Simulation summary

With HSE06, we obtain for monoclinic C1 N2 Nb2 W1 (Pm) a D(E) averaged from about 0.4 eV below to about 0.4 eV above EF of 0.105 states/eV per atom.